Compound & System & Method & Remark & Result \\
\hline
gaseous GaMe2(NEt2) & name: (diethylamido)dimethylgallium & r²SCAN-D4//ωB97X-D3(BJ) & not checked against measurements & adiabatic ionisation energy 7.04 eV \\
gaseous Mg(NMe2)(OH) & name: (dimethylamido)(hydroxo)magnesium & PBE0-D3(BJ)//ωB97X-D3(BJ) & not checked against measurements; a structure keeps a stray imaginary mode & adiabatic ionisation energy 7.22 eV \\
gaseous MoCl5(NHMe2) & name: pentachloro(dimethylamine)molybdenum & B2GP-PLYP-D3(BJ)//ωB97X-D3(BJ) & not checked against measurements; a ground state's spin is unsure & adiabatic ionisation energy 8.21 eV \\
gaseous SiBr3 & name: tribromosilyl radical & r²SCAN-D4//ωB97X-D3(BJ) & - & adiabatic ionisation energy 7.71 eV \\
gaseous Mo(CO)(N2) & name: carbonyl(dinitrogen)molybdenum & ωB97M-V//ωB97X-D3(BJ) & not checked against measurements; a ground state's spin is unsure & adiabatic ionisation energy 6.04 eV; vertical first electron affinity 0.62 eV \\
gaseous AsH2(NHtBu) & name: (tert-butylamino)arsine & PBE0-D3(BJ)//ωB97X-D3(BJ) & not checked against measurements; the ion is at best metastable & adiabatic ionisation energy 7.73 eV \\
gaseous Ir(MeCp) & name: (methylcyclopentadienyl)iridium & r²SCAN-D4//ωB97X-D3(BJ) & not checked against measurements & adiabatic ionisation energy 6.38 eV; vertical first electron affinity 1.05 eV; adiabatic electron affinity EA_ad 1.17 eV; E(neutral) − E(anion) at the anion's equilibrium geometry 1.27 eV \\
gaseous Al(NEt2)3 & name: tris(diethylamido)aluminium & PBE0-D3(BJ)//ωB97X-D3(BJ) & not checked against measurements & adiabatic ionisation energy 6.93 eV \\